Calculated properties

ordered In0.75Ga0.25Se0.25S0.75 (Pm, #6) by LDA -> CBM effective mass 0.45 m₀
Au3Ta (P63/mmc, #194), fixed TaRh3 cell by PBEsol -> ab-plane electron-phonon resistivity at 300 K 48.33 uOhm cm, phonon-limited resistivity along the c axis at 300 K 51.45 uOhm cm, total EPC strength λ 0.547, mean free path of electrons at 300 K 5.859 nm
InNaSe2 (P-3m1, #164), (0001) in-plane biaxial strain of -1% by LDA -> strain energy 1.938 meV/atom, average in-plane stress (tensile positive) -1.221 GPa
SnBa2S3 (C2/c, #15) by PBEsol -> average high-frequency dielectric constant 6.904, directionally averaged long-wavelength refractive index 2.628